Calculated properties

Within PBE0-D3(BJ), the gas-phase reaction NbI5 → NbI4 + I is found to have a length of the Nb-I bond to the dissociating ligand before dissociation of 2.694 angstrom, a total bond order to the leaving ligand (Wiberg-Mayer analysis) of 1.02, an inverse compliance constant of the breaking bond of 126 N/m, a q_Bader(leaving ligand) in the reactant of -0.38 e and an unrelaxed electronic dissociation energy of 228 kJ/mol.